{"compound": "HfZrO4", "space_group": "P21", "system": "holes", "method": "HSE06 + SOC", "thermopower S with 1e+18 carriers/cm³ at 900 K [μV K⁻¹]": 826, "thermopower S with 1e+19 carriers/cm³ at 900 K [μV K⁻¹]": 628, "thermopower S with 1e+20 carriers/cm³ at 900 K [μV K⁻¹]": 431, "thermopower S with 1e+21 carriers/cm³ at 900 K [μV K⁻¹]": 242}
{"compound": "KY3F10-type KYb3F10", "system": "T/K = 600", "method": "r²SCAN", "median mean free path of heat-carrying phonons [nm]": 12, "median heat-carrier speed [km s⁻¹]": 2.4, "κ-weighted median phonon relaxation time [ps]": 4.2}
{"compound": "Na3SnSi3O9F", "space_group": "C2/m, no. 12", "system": "conduction-band electrons", "method": "r²SCAN + SOC", "thermopower S with 1e+18 carriers/cm³ at 600 K [μV K⁻¹]": -501, "thermopower S with 1e+19 carriers/cm³ at 600 K [μV K⁻¹]": -305, "thermopower S with 1e+20 carriers/cm³ at 600 K [μV K⁻¹]": -130}
{"compound": "herzenbergite (tin monosulfide)", "system": "conduction-band electrons", "method": "HSE06 + SOC", "maximum power factor per unit relaxation time (PF/τ) for Seebeck magnitudes ≥ 100 μV/K at 300 K [×10¹⁰ W/(m K² s)]": 4.4, "maximum power factor per unit relaxation time (PF/τ) for Seebeck magnitudes ≥ 100 μV/K at 600 K [×10¹⁰ W/(m K² s)]": 34}